Computed values

Compound; System; Method; Remark; Arrhenius activation energy of the reaction from the adsorbed state at 250 °C [eV]; log k (base 10, k in s⁻¹) for the surface reaction from the adsorbed state at 250 °C; log10(k_−1/s⁻¹) for the reverse step at 250 °C; log10 of the site-normalised forward rate (s⁻¹) at 250 °C, reverse step neglected
non-crystalline SiO2 with 4.1 surface OH groups per square nanometer; "reaction O-H* + Ru(tmm)(CO)3 → O-Ru(CO)3(tmm·H)* (Ru(tmm)(CO)3 = tricarbonyl(trimethylenemethane)ruthenium) at a full inhibitor layer of 2,2,6,6-tetramethyl-3,5-heptanedione (enol) (bound by Hthd + OH* → C11H19O2* + H2O; 1.4 per nm²), 1.45 nm² cell, gas at 10 Pa"; transition-state theory on HSE06-D3(BJ)//r2SCAN+rVV10; "not checked against measurements; an unconfirmed saddle; one patch of a glass that a learned potential made; the reference layer relaxed to a lower form; the slab has a lower form; with estimated vibrations"; 1.98; -7.2; 5.3; -16.2